According to r2SCAN, tetragonal WSi2 (tungsten disilicide) in #139 (C11b structure, under a constant hydrostatic pressure of 8 GPa, in tension along [001], other stresses relaxed, stress and strain counted from the hydrostatic state) (remark: past the first instability in r2SCAN) has a stiffness of the softest long-wavelength acoustic wave (at 10% tensile strain) of 113.7 GPa and a stiffness of the softest long-wavelength acoustic wave (at 15% tensile strain) of 48.9 GPa.